Simulation summary

RPBE on rescaled rev-vdW-DF2 geometries predicts that Rh-for-Si substitution at one site 5.1 Å below the Si-terminated C49-TiSi2(021) surface (axis setting a < c < b) (remark: the same calculation in rev-vdW-DF2 missed its lab check on pure metals; the real surface would probably be partly covered by its own adatoms) has a substitution energy E_sub (Rh on the Si site, elemental solid reference states) of -0.04 eV.

rev-vdW-DF2 gives H substituting for one Al atom at a depth of 4.7 Å in Al(111) (H at the side of the vacancy, vacancy formation included) (remark: this method missed its lab check on pure metals) an E_f(H_Al) with μ_H = ½ E(H2, g) and μ_Al from bulk Al of 0.90 eV.

r2SCAN+rVV10 on rescaled rev-vdW-DF2 geometries gives one C-for-Al substitution 5.7 Å deep in NiAl(100) with Al termination (optimized geometry has C off its nominal site) (remark: the same calculation in rev-vdW-DF2 missed its lab check on pure metals; the clean slab may be magnetic; a host atom moved far off its site; metastable, as a structure with a displaced host atom lies lower) a ΔE_sub for C replacing Al, with μ(C) = E(CH4, gas) − 2 E(H2, gas) and μ(Al) = E(solid Al) per atom of 5.68 eV.

BEEF-vdW on rescaled rev-vdW-DF2 geometries gives substitutional Ta at a lattice site 2.0 Å below the ferromagnetic Ni(111) surface (remark: the same calculation in rev-vdW-DF2 missed its lab check on pure metals) a reaction energy for substituting Ta for Ni, consuming solid Ta and forming ferromagnetic solid Ni of -1.15 eV and a seg. energy (ref. like site at depth 4.0 Å, negative favors this site) of -0.28 eV.

RPBE on rescaled rev-vdW-DF2 geometries predicts that Rh substituted for a single top-layer Si atom at the Ru/Si-terminated (110) face of CsCl-structured RuSi (remark: the same calculation in rev-vdW-DF2 missed its lab check on pure metals) has a substitution energy E_sub (Rh on the Si site, elemental solid reference states) of 1.67 eV and a seg. energy (ref. like site at depth 4.2 Å, negative favors this site) of -0.48 eV.

BEEF-vdW on rescaled rev-vdW-DF2 geometries predicts that Ir substituting for one Rh atom at a depth of 2.2 Å in Rh(111) (remark: the same calculation in rev-vdW-DF2 missed its lab check on pure metals) has a substitution energy E_sub (Ir on the Rh site, elemental solid reference states) of -0.06 eV and a seg. energy (ref. like site at depth 4.3 Å, negative favors this site) of 0.00 eV.

PBEsol on r2SCAN geometries gives amorphous Mo2C with one Mo atom replaced by Ag (mean value over the sites sampled) (remark: not checked against measurements; a learned potential made the glass) an E_sub with μ_Ag and μ_Mo set to the bulk elements of 1.88 eV.

r2SCAN+rVV10 on rescaled rev-vdW-DF2 geometries gives one Ga-for-Sc substitution 4.8 Å deep in ScSi(010) with Sc termination (cell axes ordered c < a < b) (remark: the same calculation in rev-vdW-DF2 missed its lab check on pure metals; run without spin, though it may be magnetic) a reaction energy of Ga-for-Sc substitution by GaH3 gas, with 3/2 H2(g) and solid Sc as by-products of 1.61 eV.